compound; symmetry; system; theory; remark; direct multiphonon capture cross-section at 300 K (hole capture at charge +1) [cm²]
beta-gallium oxide; C2/m, #12; Ga-site vanadium, on Ga bonded to 4 O at 1.84 Å on average, magnetization 0 μB per cell at charge +2 and 1 μB per cell at charge +1, not the lowest-energy form at charge +1; DD-r²SCAN + one-dimensional multiphonon theory with HSE06 coupling; "the host also self-traps holes; the repulsion is overstated; such values missed their lab check badly, and real capture can be far faster"; 8.8e-23
monoclinic zirconia; P21/c, #14; Zr-site Sr, μ_tot(q = +2) = 2 μB, μ_tot(q = +1) = 1 μB, q = +1 in a metastable atomic configuration; DD-r²SCAN + one-dimensional multiphonon theory with HSE06 coupling; "the same atoms are lower as another defect; the host also self-traps holes; from an extrapolated curve; such values missed their lab check badly, and real capture can be far faster"; 1.2e-16